| Crystal | Case | Functional | Br 4p share of the extra electron's orbital in the relaxed anion [%] | I 5p share of the extra electron's orbital in the relaxed anion [%] | Ge 4s share of the extra electron's orbital in the relaxed anion [%] | Ge 4p share of the extra electron's orbital in the relaxed anion [%] | Root-mean-square radius of the extra electron's orbital in the relaxed anion [Å] |
|---|---|---|---|---|---|---|---|
| gaseous GeBr2I | name: dibromoiodogermyl radical | ωB97M-V//ωB97X-D3(BJ) | 31 | 28 | 20 | 20 | 2.4 |